Simulation summary

PtGe (space group P6₃/mmc) by r2SCAN → G-modulus 50 GPa, Young's modulus 137 GPa
BiCuTe(100) surface (space group C2/m) by the study of adsorption in HSE06+D4 (starting from r2SCAN+rVV10's structures) → adsorption energy of hydrogen from HSE06 with the D4 dispersion correction 0.71 eV, adsorption energy of chlorine from HSE06 with the D4 dispersion correction -0.42 eV, E_ads(H) − E_ads(Cl) (HSE06+D4) 1.13 eV
SnH₃CPO₃ (space group P2₁/c) by HSE06 → calculated Eg (direct) 4.90 eV
double perovskite Sr₂NdTaO₆ by r2SCAN (remark: 4f moments left out) → net magnetization 0.00 μB per atom
Zr₂Ta₃Ge₄(121) surface (space group Pnma) by r2SCAN → E_vac − EF 4.37 eV
CaLa2O2 (space group I4/mmm) by r2SCAN → volume 30.4 A^3/atom
HfTe (space group P4/nmm) by r2SCAN+rVV10 → bulk modulus B 54 GPa
ReAl (space group P4/nmm) by derived from r2SCAN, and from the RPA on the lowest face (on RPBE's orbitals, with r2SCAN's relaxation) → shear modulus–atomic spacing product normalised to the RPA surface energy γ_RPA 19.8
La₃Pd₃Al (space group Cmcm) by r2SCAN → ΔEf -0.81 eV atom⁻¹
Ga₃O₃N (space group R3̄m) by HSE06 → calculated Eg (direct) 3.44 eV, calculated band gap with SOC 3.44 eV, ρ 6.28 g/cm3, energy relative to competing phases 54 meV atom⁻¹
Ca₃Cu₁₂MgSn₁₆O₄₈ (space group Fmm2) by HSE06 → electronic contribution to the dielectric constant 4.21
Mn2FeAl (space group Imm2) by r2SCAN → maximum local moment m_max 3.23 μ_B, magnetization 0.00 T, Fermi-level spin polarization magnitude 0.00 %, energy gain of the FM state over the most stable alternative spin configuration -63 meV per magnetic atom
La3MoO6 (space group R-3) by r2SCAN+U (remark: the magnetic order is undecided) → maximum local moment m_max 1.86 μ_B, magnetization 0.00 T, energy gain of the FM state over the most stable alternative spin configuration -1 meV per magnetic atom
Mg₃P₂ (space group P3̄m1), Ge_{P} by the study of a defect (r2SCAN+rVV10, against HSE06's band edges) → E_f(defect) at EF = (EV + EC)/2 for the most favorable chemical potentials 0.80 eV
Zr₃Si₂ (space group P4/mbm) by r2SCAN → G-modulus 95 GPa, Young's modulus 231 GPa
Ti₅Al₁₁ (space group I4̄m2) by r2SCAN → ρ 3.56 g/cm3, energy relative to competing phases 9 meV atom⁻¹, atomization energy per atom 4.39 eV atom⁻¹, DOS at the Fermi level 0.35 per eV per atom